DFT results

| compound | space group | method | K0 [GPa] |
|---|---|---|---|
| PtAgSn6 | R-3 | PET-OMAD-S (machine-learned potential) | 62 |
| AuNiPd2Sn4 | P-3m1 | r²SCAN | 111 |